At the r2SCAN with a full core hole level, an O atom (neighbours Zn at 1.92 Å (which has 4 O), Zn at 2.08 Å (4 O), In at 2.16 Å (5 O), In at 2.28 Å (5 O); 3.24 Å from the defect) at an O vacancy (charge +2; the missing O was bonded to 1 In, 1 Ga and 1 Zn; nearest metals In at 2.6 Å, Zn at 2.7 Å, Zn at 2.8 Å, Ga at 2.9 Å and In at 3.1 Å) in amorphous InGaZnO4 (cooled at 270 K/ps) (1 eV broadening, energy scale calibrated to ZnO's measured peak) (remark: such values missed their lab check; a learned potential made the glass; includes a lasting rearrangement of the glass) shows an O K-edge absorption threshold (taken at a cross-section of 0.25 Mb) of 531.66 eV, an O K-edge XAS centroid (528–548 eV) of 538.37 eV, an O K-edge XANES peak energy (peak 1 of 3) of 534.2 eV, an O K-edge absorption peak energy (2nd of 3 peaks) of 537.6 eV and a position of the 3rd of 3 oxygen K-edge X-ray absorption peaks of 546.0 eV.